(3 1 0)-oriented Zr<sub>3</sub>Si surface [P4<sub>2</sub>/n]
functional: r2SCAN+rVV10
vacuum work function: 3.48 eV

LuAgSe2 [P212121], neutral Se vacancy
functional: r2SCAN+rVV10
total magnetic moment change ΔM upon vacancy formation: 0.00 Bohr magnetons

YTa<sub>3</sub>C<sub>4</sub> [R-3m]
functional: r2SCAN
atomic volume: 12.1 A^3/atom

Pt<sub>3</sub>VC<sub>32</sub>S<sub>16</sub>F<sub>48</sub> [P-1]
functional: HSE06
bandgap calculated with spin–orbit coupling (SOC): 0.88 eV

(11-20)-oriented Y<sub>3</sub>Cu<sub>2</sub>Ga surface [P-3m1]
functional: r2SCAN+rVV10
surface energy: 1.31 J/m^2

(1 1 0)-oriented FeCrTeO<sub>6</sub> surface [P4<sub>2</sub>nm]
functional: HSE06, as a correction to r2SCAN+rVV10
ionisation energy calculated with HSE06: 7.99 eV
electron affinity χ of the lowest-energy surface calculated with HSE06: 5.18 eV

Ta<sub>2</sub>MoS<sub>6</sub> [Cm]
functional: optB86b-vdW
density: 6.41 g/cm3
energy relative to the most stable decomposition products: 11 meV per atom
electronic DOS g(E<sub>F</sub>): 0.58 per eV per atom

GdMgPt [P-62m]
functional: r2SCAN
enthalpy of formation: -0.97 eV atom⁻¹